Calculated properties

Crystal & Symmetry & Theory & Colour CIELAB (L*) & Colour CIELAB (a*) & Colour CIELAB (b*) & Colour CIELAB (C*) \\
\hline
monoclinic Y$_6$C$_2$OS$_3$ & C2/m & r²SCAN & 55 & -7 & -3 & 8 \\
monoclinic Ni$_2$Ti$_6$N & C2/m & r²SCAN & 78 & 2 & 6 & 6 \\
tetragonal Ni$_9$Ti$_2$Hf & P4/mmm & r²SCAN & 84 & 3 & 0.00 & 3 \\
Ta2GeC & P63/mmc & r²SCAN & 77 & 2 & 2 & 2 \\
tetragonal Zn$_5$Pd$_2$Ni & I4/mmm & r²SCAN & 80 & 0.00 & 4 & 4 \\
orthorhombic Sn$_2$GaMg & Cmmm & r²SCAN & 93 & 0.00 & 2 & 2 \\
Mg2BiSe & R-3m & r²SCAN & 72 & -3 & 16 & 16 \\
hexagonal Rh$_6$ZrSi$_4$ & P$\bar{6}$m2 & r²SCAN & 76 & 1 & 1 & 1 \\
hexagonal Hf$_3$Te$_4$ & P6$_3$/m & r²SCAN+rVV10 & 64 & -6 & 4 & 7 \\
Ti3MoNi & Cmcm & r²SCAN & 82 & 2 & 1 & 2 \\
rhombohedral Ti$_2$AsSe$_2$ & R$\bar{3}$m & r²SCAN+rVV10 & 67 & 1 & -5 & 5 \\
orthorhombic Ni$_3$MoP$_2$ & Pmc2$_1$ & r²SCAN & 76 & 1 & 1 & 2 \\